r2SCAN meta-GGA predicts that Mo2Ir3B4 (Cmmm) (no spin) has a bulk modulus of 317 GPa.
GGA-PBE predicts that CoPV (Pnma) (no spin) has a bulk modulus of 237 GPa.
r2SCAN meta-GGA gives MoB3P5 (P63mc) (no spin) a bulk modulus of 163 GPa.
r2SCAN+rVV10 gives AuCs (P63/mmc) a bulk modulus of 23 GPa.